With r2SCAN, we obtain for La₃Rh₇Zn₂ (R3̄m, rhombohedral) a cell volume per atom of 17.9 Å^3/atom.